DFT results

Measurements on bulk RuO2 (rutile, P42/mnm) find a band gap of 0 eV (metallic, no gap). According to GGA-PBEsol, the (110) surface of RuO2 [I41/amd] (5.4 Å film) has a computed band gap of 0.0 eV.

At the PBEsol+D3 level, AlGaCl6 [C2] shows a computed band gap of 3.6 eV.